Simulation summary

ScPt on 6H-SiC(000-1) by r2SCAN → interface energy 1.46 J m⁻²
TaSn2/4H-SiC(0001) by r2SCAN → interface energy 1.64 J m⁻²
TiAl2 on ZnTe(110) by r2SCAN → interface energy 1.19 J m⁻²
Nb3Os/3C-SiC(110) by r2SCAN → interface energy 1.70 J m⁻²
K/InGaAs2(110) by r2SCAN → interface energy -0.45 J m⁻²
ZrZn/Ge(001) by r2SCAN → interface energy 0.10 J m⁻²
Pd3B/CdS(0001) by r2SCAN → interface energy 0.89 J m⁻²
W2B/ZnO(10-10) by r2SCAN → interface energy 1.98 J m⁻²
NbTe2/InGaP2(110) by r2SCAN → interface energy 0.75 J m⁻²
IrGe/diamond(111) by r2SCAN → interface energy 3.31 J m⁻²
TiGa3/AlN(000-1) by r2SCAN → interface energy 1.80 J m⁻²
TaSi2/AlGaAs2(001) by r2SCAN → interface energy 1.64 J m⁻²
PtIn2/GaSb(001) by r2SCAN → interface energy 0.58 J m⁻²
Li on AlGaSb2(001) by r2SCAN → interface energy -2.20 J m⁻²
ZrAs/Ge(111) by r2SCAN → interface energy 0.61 J m⁻²
Zr/AlP(001) by r2SCAN → interface energy -0.95 J m⁻²